Simulation summary

Within r²SCAN+rVV10, Ba2PtSb2 [No. 12] is found to have an interband contribution to ε2 at 3 eV of 7.2 and an interband contribution to ε2 at 5 eV of 6.8.